{"formula": "LaY2NO2", "sg": "P-3m1", "xc": "r2SCAN", "E_form [eV per atom]": -2.8}